{"compound": "rhombohedral In2Zr8N9", "space_group": "R-3m, no. 166", "method": "DFT (r2SCAN)", "formation enthalpy [eV per atom]": -1.66}
{"compound": "orthorhombic BaThAlAs3", "space_group": "Pnma, no. 62", "method": "r2SCANh", "formation enthalpy [eV per atom]": -1.31}
{"compound": "tetragonal Be4Si3C5", "space_group": "I-4m2, no. 119", "method": "DFT (r2SCAN)", "formation enthalpy [eV per atom]": -0.20}
{"compound": "orthorhombic PtSiS", "space_group": "Pca21, no. 29", "method": "DFT (PBEsol)", "formation enthalpy [eV per atom]": -0.82}
{"compound": "orthorhombic AcTe3", "space_group": "Cmcm, no. 63", "method": "vdW-DF-cx", "formation enthalpy [eV per atom]": -1.10}
{"compound": "hexagonal LaMg15Hf15VB64", "space_group": "P6/mmm, no. 191", "method": "DFT (r2SCAN)", "formation enthalpy [eV per atom]": -0.57}
{"compound": "orthorhombic Ag14ZnSn", "space_group": "Amm2, no. 38", "method": "DFT (r2SCAN)", "formation enthalpy [eV per atom]": 0.02}
{"compound": "monoclinic Li2Mg2Mo3O8", "space_group": "Cm, no. 8", "method": "DFT (PBEsol)", "formation enthalpy [eV per atom]": -2.14}
{"compound": "orthorhombic AgNiF3", "space_group": "Pnma, no. 62", "method": "DFT (r2SCAN)", "formation enthalpy [eV per atom]": -1.83}
{"compound": "monoclinic Ni3Pt", "space_group": "P2/m, no. 10", "method": "DFT (r2SCAN)", "formation enthalpy [eV per atom]": -0.04}
{"compound": "NbMoInB2", "space_group": "Cmcm", "method": "r2SCAN+rVV10", "formation enthalpy [eV per atom]": -0.54}
{"compound": "tetragonal CsSr2LaRu8As8", "space_group": "P4/mmm, no. 123", "method": "DFT (r2SCAN)", "formation enthalpy [eV per atom]": -0.72}
{"compound": "rhombohedral Sc6Ti20WC26", "space_group": "R-3m, no. 166", "method": "DFT (r2SCAN)", "formation enthalpy [eV per atom]": -0.83}
{"compound": "cubic Zr4Sb3", "space_group": "I-43d, no. 220", "method": "r2SCAN+rVV10", "formation enthalpy [eV per atom]": -0.81}
{"compound": "monoclinic Ba3Zr2S7", "space_group": "C2, no. 5", "method": "r2SCAN+rVV10", "formation enthalpy [eV per atom]": -2.18}
{"compound": "trigonal Gd2IrO6", "space_group": "P321, no. 150", "method": "DFT (r2SCAN)", "formation enthalpy [eV per atom]": -2.42}